Simulation summary

* HfWMo2N4 (P2/m): PET-OMat-S (machine-learned potential) bulk modulus B0 317 GPa
* MoSSe, sheet, +3% biaxial strain in its plane: Stillinger-Weber (force field) strain energy per atom 19.80 meV atom⁻¹, mean in-plane stress (σxx + σyy)/2 (negative in compression) 3.279 N/m
* trigonal BaCa₂Bi₂ (P-3m1, No. 164): PET-OMat-S (machine-learned potential) VRH shear modulus G 14.55 GPa, Young's modulus (Voigt–Reuss–Hill average) 36.70 GPa, C11 45.93 GPa, C12 20.12 GPa, C13 17.25 GPa, C33 33.46 GPa
* trigonal Bi₂AsTe₃ (P-3m1, No. 164): rev-vdW-DF2 (remark: doubtful: the k-mesh, or the interpolation on it, may be too coarse) density of states within about 0.2 eV of the Fermi energy 0.793 states/eV per atom